At the r2SCAN level, a Zn atom (bonded to 4 O; 2.38 Å from the defect) at interstitial H (charge -1; as a hydroxyl; nearest metals Zn at 2.4 Å, Zn at 2.4 Å, In at 2.6 Å, In at 2.7 Å and Zn at 2.7 Å) in amorphous In-Zn oxide (In:Zn = 1:2) (remark: such values missed their lab check; a learned potential made the glass; it may ionize in a larger cell; metals trap two of the electrons, and in HSE06 such forms are almost never as stable as charge +1; includes a lasting rearrangement of the glass) shows a ⁶⁷Zn quadrupole coupling constant (C_Q) of -21.9 MHz and a quadrupole asymmetry parameter η of 0.53.
According to LAK on r2SCAN geometries, a Zn atom (bonded to 4 O at 1.93 to 2.08 Å) in amorphous ternary oxide containing indium and zinc in a mole ratio of 1 to 5 (non-defective cell, melt-quench realization 6) (remark: such values missed their lab check; a learned potential made the glass) has a ⁶⁷Zn quadrupole coupling constant (C_Q) of 31.5 MHz.
According to HSE06 on r2SCAN geometries, a Zn atom (bonded to 4 O and 1 H; to 4 O without the defect; 1.74 Å from the defect) at interstitial H (charge -1; as H on metal; nearest metals Zn at 1.7 Å, Zn at 1.7 Å, Zn at 2.2 Å, Zn at 2.8 Å and Zn at 3.4 Å) in amorphous ternary oxide containing gallium and zinc in a mole ratio of 1 to 5 (remark: such values missed their lab check; a learned potential made the glass; usually not the lowest form at this charge) has a ⁶⁷Zn quadrupole coupling constant (C_Q) of 14.0 MHz.
According to r2SCAN, a Zn atom (bonded to 4 O; 3.92 Å from the defect) at an O vacancy (charge 0; the missing O was bonded to 2 Ga and 1 Zn; nearest metals Zn at 1.5 Å, Ga at 1.6 Å, Ga at 1.8 Å, Ga at 3.1 Å and Ga at 3.3 Å) in amorphous Ga-Zn oxide (Ga:Zn = 2:1) (remark: such values missed their lab check; a learned potential made the glass) has a ⁶⁷Zn quadrupole coupling constant (C_Q) of 24.1 MHz and a quadrupole asymmetry parameter η of 0.39.
At the r2SCAN level, a Zn atom (bonded to 4 O; 3.23 Å from the defect) at an O vacancy (charge +2; the missing O was bonded to 4 Zn; nearest metals Zn at 2.4 Å, Zn at 2.5 Å, Zn at 2.7 Å, Zn at 2.8 Å and Zn at 3.2 Å) in amorphous ternary oxide containing gallium and zinc in a mole ratio of 1 to 2 (remark: such values missed their lab check; a learned potential made the glass) shows a ⁶⁷Zn quadrupole coupling constant (C_Q) of 18.8 MHz and a quadrupole asymmetry parameter η of 0.65.
At the LAK on r2SCAN geometries level, a Zn atom (bonded to 4 O; 3.49 Å from the defect) at an O vacancy holding one H (charge +1; as H on metal; the missing O was bonded to 1 Ga and 2 Zn; nearest metals Zn at 1.8 Å, Ga at 1.8 Å, Ga at 2.8 Å, Zn at 2.9 Å and Zn at 3.4 Å) in amorphous In-Ga-Zn-O (In:Ga:Zn = 1:3:6) (remark: such values missed their lab check; a learned potential made the glass) shows a ⁶⁷Zn quadrupole coupling constant (C_Q) of 24.9 MHz.
According to r2SCAN with semicore states, a Zn atom (bonded to 4 O at 1.85 to 2.12 Å) in amorphous Ga-Zn oxide (Ga:Zn = 1:1) (defect-free, quenched sample 4) (remark: such values missed their lab check; a learned potential made the glass) has a ⁶⁷Zn quadrupole coupling constant (C_Q) of 26.8 MHz.
According to r2SCAN, a Zn atom (bonded to 3 O; to 4 O without the defect; 2.96 Å from the defect) at interstitial H (charge -1; as H on metal; nearest metals Zn at 1.6 Å, Zn at 1.9 Å, In at 2.2 Å, Zn at 3.0 Å and Zn at 3.1 Å) in amorphous In-Zn oxide (In:Zn = 1:3) (remark: such values missed their lab check; a learned potential made the glass; usually not the lowest form at this charge) has a ⁶⁷Zn quadrupole coupling constant (C_Q) of 50.8 MHz and a quadrupole asymmetry parameter η of 0.65.